First-principles data

KMnSbI6 [P312], (11-20) surface, 11.3 Å film
functional: HISS
remark: doubtful: the result may have an error that comes from the set-up or the analysis
largest spin moment on one atom: 4.706 μB

intermetallic CrPd12Bi3 [No. 123], point defect V_Pd (q = 0) (site 1 of 5), 32-atom supercell, referenced to the pure elements
functional: PET-OMat-S (machine-learned potential)
defect formation energy: 1.68 eV

intermetallic Ti4MnCo5 [No. 123]
functional: PBEsol
energy of formation: -0.34 eV/atom

MgZn6O7 (magnesium zinc oxide) [No. 160]
functional: MACE-MPA-0 (machine-learned potential)
shear modulus (Hill average): 42.77 GPa
Young's modulus (Hill average): 115.4 GPa
elastic constant C11: 202.3 GPa
elastic constant C12: 98.57 GPa
elastic constant C13: 83.20 GPa
elastic constant C33: 215.2 GPa